Calculated properties

DFT-PBEsol run on CaBi₂O₄ (space group Fdd2) finished: hole mass (harmonic mean over directions) = 0.662 m_e, shear modulus (Hill average) = 29.30 GPa, Young's modulus (Hill average) = 79.49 GPa, Poisson's ratio (Hill average) = 0.357, longitudinal speed of sound in a polycrystal = 4.144 km/s
DFT-r2SCAN run on Al₆AsSb₅ (space group C2) finished: hole mass (harmonic mean over directions) = 0.210 m_e
DFT-PBEsol run on BaCuAs (space group P2₁3) finished: hole mass (harmonic mean over directions) = 0.735 m_e, shear modulus (Hill average) = 18.07 GPa, Young's modulus (Hill average) = 48.68 GPa, elastic constant C11 = 64.43 GPa, elastic constant C12 = 47.36 GPa
DFT-r2SCAN run on Pd3NiS4 (space group P42/m) (remark: doubtful: the gap is so narrow that the bands may be inverted) finished: hole mass (harmonic mean over directions) = 0.788 m_e
DFT (LDA) run on MgCdHf₂Ti₂O₁₀ (space group Cm) (remark: doubtful) finished: hole mass (harmonic mean over directions) = 4.774 m_e
optB88-vdW run on Mg2NbN3 (space group C2/c) finished: hole mass (harmonic mean over directions) = 0.647 m_e
DFT-r2SCAN run on Li₄Al₃GaSe₈ (space group I-4m2) (remark: doubtful) finished: hole mass (harmonic mean over directions) = 1.032 m_e
r²SCAN+D3(BJ) run on BiSbSeTe₂ (space group R-3m), freestanding sheet, 1 ML finished: hole mass (harmonic mean over directions) = 0.301 m_e
r²SCAN+D3(BJ) run on ZrSn₄S₁₀ (space group C2/m) finished: hole mass (harmonic mean over directions) = 0.680 m_e
r²SCAN+rVV10 run on InAl₂AsSb₂ (space group Imm2) finished: hole mass (harmonic mean over directions) = 0.172 m_e
LAK run on Sr₂SbAsO₆ (space group C2/m) (remark: doubtful) finished: hole mass (harmonic mean over directions) = 0.766 m_e
mTASK run on FrK₂H₃ (space group P-3m1) finished: hole mass (harmonic mean over directions) = 1.392 m_e
DFT-HSE06 run on Cs4H2FBr (space group Pmmm) (remark: doubtful) finished: hole mass (harmonic mean over directions) = 0.887 m_e
DFT-r2SCAN run on Pb₂Ge₅Se₅Te₂ (space group Imm2) finished: hole mass (harmonic mean over directions) = 0.149 m_e
DFT-r2SCAN run on In₂SnMoO₈ (space group Cmmm) finished: hole mass (harmonic mean over directions) = 1.827 m_e
DFT-PBEsol run on Rb₂Cs₂Au₈As₃P (space group C222) finished: hole mass (harmonic mean over directions) = 0.216 m_e, median energy of the optical transitions = 1.975 eV, energy of mixing from RbCsAu4P2 and RbCsAu4As2 in the I-4m2 structure = 0.893 meV/atom
DFT-r2SCAN run on Li₂RaGeSe₄ (space group I-42m) finished: hole mass (harmonic mean over directions) = 0.853 m_e
r²SCAN+D3(BJ) run on In₇GaSe₅S₃ (space group Pm), freestanding sheet, 1 ML finished: hole mass (harmonic mean over directions) = 4.207 m_e
DFT-r2SCAN run on La₆Mn₂InGaS₁₄ (space group P3) (remark: not the ground state) finished: hole mass (harmonic mean over directions) = 2.939 m_e, shear modulus (Hill average) = 28.43 GPa, Young's modulus (Hill average) = 72.81 GPa, largest spin moment on one atom = 4.410 μB, energy of mixing from La3MnGaS7 and La3MnInS7 in the P63 structure = 1.506 meV/atom, Poisson's ratio (Hill average) = 0.280
DFT-PBEsol run on RuTlF6 (space group R-3m) (remark: doubtful) finished: hole mass (harmonic mean over directions) = 2.572 m_e
r²SCAN+D3(BJ) run on Mo₄S₅Se₂Te (space group Pm), freestanding sheet, 3-layer finished: hole mass (harmonic mean over directions) = 1.362 m_e
DFT (LDA) run on Cu₃VSSe₃ (space group R3m) finished: hole mass (harmonic mean over directions) = 0.587 m_e
DFT-PBEsol run on CdHgZn₃Te₅ (space group R3m) finished: hole mass (harmonic mean over directions) = 0.112 m_e, shear modulus (Hill average) = 18.75 GPa, Young's modulus (Hill average) = 49.51 GPa, elastic constant C11 = 73.45 GPa, elastic constant C12 = 31.71 GPa
DFT-r2SCAN run on Ti₃Sn₅O₁₆ (space group C2) (remark: doubtful) finished: hole mass (harmonic mean over directions) = 2.360 m_e
WC run on Cs₂Ni₃Te₄ (space group Fmmm) (remark: doubtful: the gap is so narrow that the bands may be inverted) finished: hole mass (harmonic mean over directions) = 0.899 m_e
DFT-r2SCAN run on ordered K₀.₆Na₀.₄I (space group Immm) finished: hole mass (harmonic mean over directions) = 1.303 m_e
DFT (LDA) run on MgMoO₄ (magnesium molybdate) (space group C2/c) (remark: doubtful) finished: hole mass (harmonic mean over directions) = 1.361 m_e
DFT-r2SCAN run on In3Al2P5 (space group Cm) finished: hole mass (harmonic mean over directions) = 0.287 m_e
DFT-PBEsol run on Ba₂CPNBr₂ (space group Cm) finished: hole mass (harmonic mean over directions) = 1.812 m_e, shear modulus (Hill average) = 8.68 GPa, Young's modulus (Hill average) = 23.76 GPa, highest zone-centre vibration of the computed cell = 1873 cm⁻¹, Poisson's ratio (Hill average) = 0.368, longitudinal speed of sound in a polycrystal = 3.233 km/s
DFT-PBEsol run on ScIn₂GaO₆ (space group R3) (remark: doubtful) finished: hole mass (harmonic mean over directions) = 1.612 m_e
r²SCAN+SOC run on InGa₄P₄Sb (space group Imm2) finished: hole mass (harmonic mean over directions) = 0.206 m_e
r²SCAN+D3(BJ) run on IrPS₃Se (space group C2/m) finished: hole mass (harmonic mean over directions) = 1.010 m_e